1. tetragonal ScTiIrGa (space group P4mm): DFT (PBEsol) density of states within about 0.2 eV of the Fermi level 0.893 states/eV per atom, mean Fermi velocity 2.298 10⁵ m/s, shear modulus (Hill average) 60.08 GPa, Young's modulus (Hill average) 157.2 GPa, elastic constant C11 240.0 GPa, elastic constant C12 63.78 GPa